Simulation summary

crystal, space group, case, functional, remark, result
amorphous In-Zn oxide (In:Zn = 1:3), -, "O atom (bonded to 2 In and 2 Zn; 3.33 Å from the defect) at an O vacancy holding one H (charge -1; as H on metal; the missing O was bonded to 4 Zn; nearest metals Zn at 1.3 Å, Zn at 1.7 Å, Zn at 1.7 Å, Zn at 2.8 Å and In at 3.3 Å)", LAK on r2SCAN geometries, "such values missed their lab check; a learned potential made the glass; it may ionize in a larger cell; metals trap two of the electrons, and in HSE06 such forms are almost never as stable as charge +1; includes a lasting rearrangement of the glass", ¹⁷O C_Q 1.87 MHz
"SiMe3Cl adsorbed on hydroxylated bixbyite In2O3(111), with 3.4 bridging OH per nm²", -, "coverage 0.56 per nm², reacted: split into SiC3H9 (on O) and Cl (on In), 1 Si-Cl bond opened", HSE06-D3//r2SCAN+rVV10, not checked against measurements; other products may be lower, "reaction energy for chemisorption from the gas, with reaction at the surface (negative = exothermic) -2.15 eV"
β-Ga2O3, C2/m, "C on O's site, threefold (two tetrahedral Ga neighbors) O site, charge +4, C relaxed off the site, like an interstitial beside a vacancy", HSE06 (partly with r2SCAN force constants) + T-matrix, "not checked against measurements; the defect's scattering is probably a little low; a weak resonance can come from the cell's size; rough, as an atom is too loosely held to be harmonic", frequency of resonant phonon scattering 0.27 THz
AlCl2F adsorbed on Al/Ni-terminated NiAl(110), -, -, detailed balance with unit sticking on optB88-vdW//rev-vdW-DF2, the same calculation in rev-vdW-DF2 missed its lab check on binding energies, log10 of the desorption rate constant in s⁻¹ at 200 °C -1.7; log10 of the desorption rate constant in s⁻¹ at 300 °C 1.5; log10 of the desorption rate constant in s⁻¹ at 400 °C 3.7
WC(11-20) twin GB (WC prototype), -, -, r²SCAN, not checked against measurements, work of separation relative to the crystal's relaxed free surfaces 5.26 J m-2; bulk W_sep on the GB planes 8.05 J m-2
an O vacancy near the interface of amorphous HfO2 on amorphous InGa3Zn2O8, -, "6.3 Å into the amorphous InGa3Zn2O8 from interface 2, total charge +2, reaction: H in the O vacancy + H on a nearby anion → the vacancy + H2", r2SCAN + harmonic transition-state theory, "one path at one site in one model; may include a change elsewhere in the stack; only H's modes are counted, with one too many at the saddle; no tunnelling; not checked against measurements", factor by which the forward reaction is faster with hydrogen than with deuterium at 125 °C 2.0; factor by which the forward reaction is faster with hydrogen than with deuterium at 400 °C 1.3; KIE (kH/kD) of the reverse reaction at 125 °C 1.3; KIE (kH/kD) of the reverse reaction at 400 °C 1.2
zircon-type HfO4Si, -, "oxygen vacancy (V_O), net spin 0 μB at charge 0 and 1 μB at charge -1", HISS, one charge is never the lowest (negative U), generalised configuration coordinate offset ΔQ between the 0 and -1 charge states 6.05 amu^½ Å; maximum displacement of any atom between the q = 0 and q = -1 geometries 0.42 Å
WF2(OH) → WF2 + OH (gas phase), -, -, CCSD(T)//ωB97X-D3(BJ), not checked against measurements; a ground state's spin is unsure, ΔE_diss(0 K) 4.29 eV
gas-phase dissociative ionization e⁻ + Si(OMe)3(OEt) → Si(OMe)3⁺ + OEt + 2 e⁻, -, -, PBE0-D3(BJ)//ωB97X-D3(BJ), not checked against measurements; a structure keeps a stray imaginary mode, thermodynamic threshold (T = 0 K) 11.17 eV
clean Si(001)-2×1, -, "band of the bend of SiH bonded to C and two Si (the lower in wavenumber of 2 such; one mode per cell) at the reacting site after the step SiH4(g) → SiH3* + H* (at the two atoms of one dimer (bare Si and bare C)), 2.4 nm² cell", r2SCAN+rVV10, "the structure has an imaginary mode, so may not be a minimum; the product may have lower forms", harmonic normal-mode frequency 607 cm-1; ν̃_harm with H replaced by ²H 465 cm-1
the aqueous cleavage of the Si-Si bond of Si(OH)3-SiH3 (a cluster model of silicon) by water, -, "no further explicit waters, etchant at 1 mol/L, direct path with no adduct", r2SCAN-D4/SMD//B3LYP-D4, this method missed its lab check, "free energy of activation ΔG_act (25 °C, max. rise from reactants or any prior minimum) 145.4 kJ mol⁻¹; log10(k_Eyring/s⁻¹) per bond at 25 °C in pure water -12.7"
amorphous Al2O3 with 7.2 OH per nm², -, "trimethylaluminium adsorbed on a full inhibitor layer of (dimethylamino)trimethylsilane (bound by SiMe3(NMe2) + H* → SiC3H9* + C2H7N; 2.7 per nm²), less one molecule per cell,, 1.11 nm² cell, gas at 10 Pa", transition-state theory on HSE06-D3(BJ)//r2SCAN+rVV10, not checked against measurements; one patch of a glass that a learned potential made; the slab has a lower form; with estimated vibrations, "log10 θeq of the intact molecule at 250 °C, neglecting reactions 0.0"
S substituting for Al at the Σ11 (113)[1-10] symmetric tilt grain boundary in L12 Al3Sc, -, 1.81 solute atoms per nm², r²SCAN, -, "min. S-Sc interatomic distance, d_min 2.47 Å; min. S-Al interatomic distance, d_min 2.58 Å; Bader charge on the sulfur solute -1.55 e; expansion normal to the boundary relative to the clean boundary 0.04 Å"
electron-attachment-induced cleavage of vapor-phase BiOF into neutral BiF and the atomic oxygen anion, -, -, CCSD(T)//ωB97X-D3(BJ), not checked against measurements, thermodynamic threshold (T = 0 K) 2.31 eV
polar orthorhombic (Pca21) ZrO2 with Sc on 6.25% of the cation sites and compensating vacancies on 1.56% of the O sites, -, "(001) film at +1% biaxial strain, one quasi-random Zr30Sc2O63 cell, single domain, axis 1 the long one and 3 along the polarization as counted from fluorite", LDA, not checked against measurements, elastic constant C11 352 GPa; elastic constant C22 376 GPa; elastic constant C33 360 GPa; elastic constant C23 125 GPa; elastic constant C13 115 GPa; elastic constant C12 136 GPa
cubic Ir, Fm-3m, "in biaxial tension in (111), equal strains in the plane, free along its normal", r²SCAN, not checked against measurements; in r2SCAN an instability sets in before the peak, ideal biaxial strength (first maximum of the true stress) 45.2 GPa; in-plane equibiaxial strain ΔL/L0 at the stress peak 13 %; ideal strength normalized by the biaxial modulus 0.054